Simulation summary

With r2SCAN+rVV10 with HSE06 band edges, we obtain for a H interstitial defect in CdTe (space group No. 181) an E(0/+) - E_VBM of 0.92 eV and an E_CBM - E(0/+) of 0.00 eV.
With r2SCAN+U, we obtain for the (111) surface of K2NaFeO3 (space group Cmme) (ending in K over O, from the bulk band edges) an ionization energy of 3.06 eV.
With HSE06, we obtain for In(IO3)3 (space group No. 148) a theoretical 1L band gap of 5.11 eV.
With r2SCAN with HSE06 band edges, we obtain for a substitutional Li impurity at the Zn site in α-ZnP2O6 (remark: further charges may be stable) a no. of unpaired e⁻ (charge 0) of 1 and a no. of unpaired e⁻ (charge -1) of 0.00.
Calculations on a native Hf interstitial in Hf3O3N2 (space group No. 8) (under the most favorable growth conditions for the defect) with r2SCAN with HSE06 band edges yield a defect formation energy at mid-gap of 2.56 eV.
With r2SCAN+rVV10 with HSE06 band edges, we obtain for a Te-site vacancy in SrPTe3 (space group No. 14) (site 4e, (x, y, z) = (0.12, 0.19, 0.95), μ limit with the lowest defect E_form) (remark: further charges may be stable) a formation energy at the VBM for charge state 0 of 0.63 eV.
With r2SCAN+rVV10, we obtain for the (001) face of Sr2Bi (space group No. 139) (top layer Sr, then Bi) a displacement of surface strontium atoms away from the middle of the slab of -0.09 Å.
Calculations on a substitutional N impurity at the O site in Ba2Ti4O9F2 (space group No. 12) (on the 4i (0.35, 0, 0.44) site) with r2SCAN with HSE06 band edges yield a luminescence band width at 300 K for capture of an electron by the defect with charge 0 of 0.70 eV.
Calculations on a substitutional Ba impurity at the Si site in 4H-SiC (site at 0 0 0, multiplicity 2, Wyckoff letter a) with r2SCAN with HSE06 band edges yield an E_ZPL (hole capture, initial charge -1) of 1.65 eV, a lattice reorganization energy λ (h⁺ capture, initial q = -1) of 0.29 eV, an average vibrational quantum for hole capture by a center of charge -1 of 76 meV, a classical hole capture barrier (q = -1) of 1.56 eV, a peak emission energy Eem for hole capture at charge -1 (if radiative) of 1.35 eV and an emission linewidth at 300 K for hole capture by the -1 charge state of 0.37 eV.
With r2SCAN, we obtain for a pair made of a substitutional Ga impurity at the Zr site and a substitutional Si impurity at the Zr site in m-ZrO2 (remark: some electrons of Ga_Zr–Si_Zr(-3) may be the host's own; the host may rearrange around Ga_Zr–Si_Zr(-3); some electrons of Si_Zr(-2) may be the host's own) a pair binding energy for Ga_{Zr}[-] + Si_{Zr}[2-] -> (Ga_{Zr}–Si_{Zr})[3-] (positive = bound) of 0.02 eV.
Calculations on migration of the Li interstitial in zinc-blende GaP (+1 charge state) with r2SCAN yield an activation energy for 3D migration of 0.65 eV.
With r2SCAN with HSE06 band edges, we obtain for La on Ba's site in Ba2CaWO6 (space group I4/m) (remark: further charges may be stable) a no. of unpaired e⁻ (charge +1) of 0.00 and a no. of unpaired e⁻ (charge 0) of 1.
Calculations on SrLaInO4 (space group No. 29) with r2SCAN with HSE06 band edges yield a p-type doping limit above the VBM of 1.55 eV and an n-type doping limit (E_CBM − EF) of 1.49 eV.
Calculations on the (110) face of Ag2HgGeSeS3 (space group No. 8) (top layer half a plane of Hg, then Se, from the bulk band edges) with r2SCAN yield an electron affinity χ of 5.07 eV.
Calculations on the (111) face of half-Heusler ScPdSb (space group No. 216) (top layer Sc, then Pd, from the bulk band edges) with HSE06 yield an electron affinity χ of 3.02 eV.
Calculations on migration of the Mn interstitial in wurtzite AlN (+1 charge state) with r2SCAN (remark: The lowest form's or the saddle's largest moves, in the smaller cell and then in HSE06, add up to over 0.8 Å, so HSE06's value is less sure; At the highest saddle the closed shell isn't the lowest electronic state; If the spin changes on the way, to 4 unpaired electrons, the barrier in r2SCAN could be as low as 0.92 eV; If the spin changes on the way, to 4 unpaired electrons, the barrier in HSE06 could be as low as 0.72 eV; If the spin changes on the way, to 2 unpaired electrons, the barrier in r2SCAN in the smaller cell could be as low as 1.69 eV) yield a ΔEm for migration in the (0 0 1) plane of 3.19 eV and an activation barrier for 3D migration (upper bound) of 4.13 eV.